{"compound": "uncovered (-111) face of HfO2 in the monoclinic phase", "system": "one impact of a neutral 15 eV Ar atom, incident along the normal, aimed at a point 0.1 Å from the highest Hf atom, on a line that passes 1.69 Å from O at the top and 0.10 Å from Hf 0.9 Å below the top, slab at 0 K, depths below the host's highest atom, negative above it", "method": "r²SCAN molecular dynamics", "remark": "one trajectory, not a mean", "rise in potential energy 1.3 fs into the simulation [eV]": -0.02, "rise in potential energy 8.9 fs into the simulation [eV]": -0.04, "rise in potential energy 16.6 fs into the simulation [eV]": 0.05, "rise in potential energy 24.3 fs into the simulation [eV]": 0.86, "rise in potential energy 32.7 fs into the simulation [eV]": 7.08, "rise in potential energy 38.4 fs into the simulation [eV]": 12.52}
{"compound": "α-quartz SiO2", "space_group": "P3221", "system": "interstitial H, net spin 0 μB at charge +1 and 1 μB at charge 0", "method": "DD-r²SCAN", "remark": "one charge is never the lowest (negative U)", "ΔQ (+1/0) [amu^½ Å]": 4.27, "maximum displacement of any atom between the q = +1 and q = 0 geometries [angstrom]": 1.56}
{"compound": "surface reaction CCHCHCHCC(ads) + O(ads) → CCCHCHCC(ads) + OH(ads) on Mo(111)", "method": "harmonic transition-state theory on RPBE//rev-vdW-DF2", "log10 of the forward rate constant in site⁻¹ s⁻¹ at 200 °C and unit coverages": 0.3, "log10 of the forward rate constant in site⁻¹ s⁻¹ at 300 °C and unit coverages": 2.6, "log10 of the forward rate constant in site⁻¹ s⁻¹ at 400 °C and unit coverages": 4.2, "base-10 logarithm of the per-site reverse rate constant in s⁻¹ at 300 °C and unit coverages": 1.5}
{"compound": "Al-substituted 4H-SiC (P63mc, dopant concentration 7.6×10²⁰ cm⁻³, 1.56% of Si positions)", "system": "r2SCAN cell dimensions of the dopant-free crystal, periodic neutral dopants, h site 4-fold coordinated by C, local point group 3m, spin-orbit effects excluded", "method": "TASK on r²SCAN geometries", "remark": "not checked against measurements; another form is close in energy, and other methods may prefer it", "distance of E_F below the VB edge (undoped host, equal number of holes, jellium countercharge) [eV]": 0.138}
{"compound": "wurtzite AlN with Zn on 25% of the cation sites and Ta on 12.5% of the cation sites", "system": "stress-free, one quasi-random Al30Zn12Ta6N48 cell", "method": "DFT (r2SCAN)", "remark": "the same calculation in r2SCAN+rVV10 missed its lab check", "ε_∞,⊥": 5.15, "optical dielectric constant along the c-axis": 5.55}
{"compound": "hcp Ru (10-13)[1-210] symmetrical tilt grain boundary containing Cu", "system": "GB solute coverage = 1.5 atoms nm⁻²", "method": "DFT (r2SCAN)", "remark": "this method missed its lab check", "segregation energy at the most stable site, relative to the most stable site in bulk Ru (negative = bound) [eV]": -0.60}
{"compound": "Si2N2O", "space_group": "Cmc21", "system": "N on O's site, charge 0, spin 1/2, about Cs symmetry, nucleus: O with 2 Si at 1.62 Å, 5.19 Å from the atom with the most spin, mean of 2 alike", "method": "DD-PBE0 on HSE06 geometries", "¹⁷O isotropic hyperfine coupling constant [MHz]": -2.23, "A_dip(¹⁷O) (A∥ = A_iso + 2A_dip) [MHz]": -0.37, "oxygen-17 quadrupole coupling constant (QCC) [MHz]": -5.35, "N↑ − N↓ in the atom's Voronoi cell [electrons]": 0.002}
{"compound": "dissociation step *AlH(CH3)2Cl → *AlH(CH3)Cl + *CH3 on the (110) facet of NiAl terminated by both Al and Ni", "method": "rev-vdW-DF2", "remark": "an earlier saddle may be higher", "breaking Al-C bond distance at the TS [angstrom]": 2.83, "magnitude of the imaginary frequency at the transition state in the rigid-slab approximation [cm-1]": 85, "total net Bader charge of the adsorbed species in the TS geometry [e]": -0.85, "change in forward activation energy on including zero-point energy [eV]": 0.00}
{"compound": "pristine Cu(111)", "system": "reaction Hf(NMe2)4 → C8H23HfN4* + H* (by C-H scission; Hf(NMe2)4 = tetrakis(dimethylamido)hafnium) at a full inhibitor layer of butylamine (bound by BuNH2 → C4H10N* + ½ H2; 6.1 per nm²), at a gas pressure of 10 Pa, in a 1.48 nm² simulation cell", "method": "transition-state theory on optB88-vdW//r²SCAN+rVV10", "remark": "not checked against measurements; a surface atom is drawn up, over an unknown barrier; from a constrained structure, not a true saddle; with estimated vibrations", "log10(k/s⁻¹) from the adsorbed state at 250 °C": -30.9}
{"compound": "clean RuAl(110)", "system": "surface Ru atom (bonded to 6 Al and 4 Ru, and to O of the adsorbate; 0.1 Å above the adsorbate-free surface's top heavy atom) beside reacted MoO2Cl2 (split into Cl2MoO (on Al and Ru) and O (on Al and Ru)), coverage = 1.00/nm2", "method": "r²SCAN ΔSCF on r²SCAN+rVV10 geometries", "remark": "its lab check passed, but had no case like this; other products may be lower", "ΔBE(Ru 3d5/2) vs. the substrate peak [eV]": 0.06, "Ru 3d5/2 initial-state shift vs. the substrate line [eV]": 0.23, "final-state contribution to the Ru 3d5/2 core-level shift relative to the substrate peak [eV]": -0.17}
{"compound": "Si–O bond-breaking step in the wet etching of SiO2 (modeled by the Si(OH)3-OSi(OH)3 cluster) by aqueous HF with H3PO4", "system": "associative mechanism, 3 additional explicit waters, preformed etchant complex at 1 mol/L", "method": "LC-ωPBE-D3(BJ)/SMD//B3LYP-D4", "remark": "this method missed its lab check", "relative Gibbs energy of the pre-reactive complex (25 °C, separated reactants as zero) [kJ/mol]": 19.9, "first transition-state free energy with respect to infinitely separated reactants (silicon–fluorine bond formation and hydrogen transfer, 25 °C) [kJ/mol]": 61.7, "Gibbs free energy of the first intermediate (adduct) relative to the separated reactants at 25 °C [kJ/mol]": 32.5, "relative Gibbs energy of the adduct INT2 (25 °C, separated reactants as zero) [kJ/mol]": 31.3, "relative Gibbs energy of TS3 (Si-O scission, 25 °C, separated reactants = 0) [kJ/mol]": 41.9, "ΔG of the product complex vs. separated reactants (25 °C) [kJ/mol]": 7.7}
{"compound": "Cu atom dissolved interstitially in amorphous La2Hf2O7", "system": "q = +1, ensemble mean over amorphous models, lowest-energy site in each", "method": "DFT (r2SCAN)", "remark": "a learned potential made the glass", "atoms-in-molecules (AIM) charge on Cu [e]": 0.64, "M_tot [μB]": 0}